Simulation summary

formula	symmetry	system	theory	result
ferroelectric LiNbO3	R3c	Li 1s core level, reference: lithium, in space group 229	r2SCAN	binding energy from the valence band top 52.36 eV; binding energy shift -2.34 eV; initial state part of the shift -4.58 eV; screening part of the shift 2.24 eV
Pb₄Zr₃TiO₁₂	I4mm	Pb 4f photoelectron line, reference: lead, in space group 225	r2SCAN	binding energy from the valence band top 136.70 eV; binding energy shift -0.20 eV; initial state part of the shift -1.75 eV; screening part of the shift 1.54 eV
BiFeO3	R3m	Bi 4f7/2 core level	r²SCAN+U	binding energy from the valence band top 157.14 eV
orthorhombic YF₃	Pnma	F 1s photoelectron line	HSE06	binding energy from the valence band top 679.08 eV
monoclinic Ga₂S₃	Cc	S 2p3/2 photoelectron line	HSE06	binding energy from the valence band top 160.70 eV
Cd3ZnTe4	P-43m	Zn 2p3/2 core level	HSE06	binding energy from the valence band top 1018.63 eV
kesterite Ag₂ZnSiSe₄	-	Si 2p3/2 photoelectron line	HSE06	binding energy from the valence band top 100.27 eV
ScCrO3	Pnma	Sc 2p3/2 core level	r²SCAN+U	binding energy from the valence band top 401.88 eV
Zn₄Se₃S	P4̄3m	Se 3d5/2 photoelectron line	HSE06	binding energy from the valence band top 52.50 eV
Ba₄Nb₂O₉	P6₃/m	Nb 3d5/2 photoelectron line	HSE06	binding energy from the valence band top 202.72 eV
Ta₂W₂O₁₁	R3̄m	Ta 4f photoelectron line, reference: tantalum, in space group 229	r2SCAN	binding energy from the valence band top 23.62 eV; binding energy shift 2.02 eV; initial state part of the shift 0.10 eV; screening part of the shift 1.92 eV
Zr3GeO8	I-42m	Ge 3d5/2 core level	HSE06	binding energy from the valence band top 28.22 eV
zircon (ZrSiO₄)	-	Si 2p3/2 photoelectron line	HSE06	binding energy from the valence band top 98.18 eV
α-Mg₃Bi₂	P3̄m1	Mg 2p3/2 photoelectron line	HSE06	binding energy from the valence band top 50.61 eV
Ag₃PS₄	Pmn2₁	S 2p photoelectron line, reference: 2H-TaS2, in space group 194	r2SCAN	binding energy from the valence band top 161.84 eV; binding energy shift 1.03 eV; initial state part of the shift 0.45 eV; screening part of the shift 0.58 eV
Sb₈Se₃S₉	P1̄	S 2p3/2 photoelectron line	HSE06	binding energy from the valence band top 160.35 eV